Simulation summary

PET-OMat-S (machine-learned potential) gives WVSiGe3 (Amm2) (remark: without LO-TO splitting) a highest-frequency Γ mode without LO–TO splitting of 298 cm^-1.